compound  symmetry  case  theory  remark  result
MgCd₂Te₃  Cc  (0 1 0) surface, 6.9 Å thin film  r2SCAN  -  valence band maximum below the vacuum level 5.61 eV
YbPt₃  Pm3̄m  (1 1 1) surface, 4.7 Å thin film  HSE06  doubtful  density of states within about 0.2 eV of the Fermi energy 0.731 states/eV per atom